Simulation summary

DFT-r2SCAN predicts that monoclinic ordered PdGe0.25Si0.75 (Pm) (-1% (010) biaxial strain) has a lattice constant a of 5.565 Å, a lattice constant b of 3.535 Å, a lattice constant c of 6.111 Å, a density of 8.046 g/cm³, a mean distance to the nearest neighbour of 2.438 Å and a shortest distance from Pd to its first shell of neighbours of 2.420 Å. DFT-PBEsol predicts that hexagonal ordered Si0.5Sn0.5 (P63/mmc) has a density of states within about 0.2 eV of the Fermi level of 0.547 states/eV per atom and a mean Fermi velocity of 9.823 10⁵ m/s. PW91 predicts that HfSiO4 (P-3m1) has a calculated band gap of 4.0 eV. Experiment gives HfSiO4 (amorphous) a band gap of 6.0 eV. TPSS gives VWO5 (Pmn21) (at 6 GPa) a density of states within about 0.4 eV of the Fermi level of 0.214 states/eV per atom, a spin polarisation near the Fermi level of 66.97 % and a largest spin moment on one atom of 0.691 μB. DFT-PBE gives CuO (P42/mmc) a density of states within about 0.2 eV of the Fermi level of 0.553 states/eV per atom and a mean Fermi velocity of 2.996 10⁵ m/s. DFT-PBE predicts that hexagonal Nb4VN5 (P-6m2) (-2% (0001) biaxial strain) has a density of states within about 0.2 eV of the Fermi level of 0.120 states/eV per atom. SevenNet-l3i5 (machine-learned potential) gives orthorhombic YScAl2N4 (Pmm2) (-3% (001) biaxial strain) an energy relative to the unstrained cell of 25.37 meV/atom and a mean in-plane stress, positive in tension of -12.82 GPa. MS2 gives TiIn (P4/mmm) a formation energy of -0.3 eV/atom. PET-OMAD-S (machine-learned potential) gives orthorhombic Y3ScIn2N6 (Pmmm) (+3% (001) biaxial strain) a volume of 14 Å³/atom. DFT-PBEsol gives cubic MnAuNiIn (F-43m) (strained +1.12% in shear between [110] and [001]) a net magnetic moment of 1.0 μB/atom. DFT-PBEsol gives monoclinic Ga2B2AsSb3 (Pm) a density of states within about 0.2 eV of the Fermi level of 0.145 states/eV per atom. PBE+D3(BJ) gives CuInO2 (P4mm) a formation energy of -0.7 eV/atom.